Calculated properties

At the r²SCAN level, C substituting for Si at the (211) twin boundary in C11b WSi2 (most stable site, one solute atom per 0.85 nm²) shows a shortest C-W distance from the solute of 2.18 Å, a shortest C-Si distance from the solute of 2.26 Å, a Bader charge of solute C of -1.34 e and a site volume of the C solute from Voronoi tessellation of 11.7 Å³.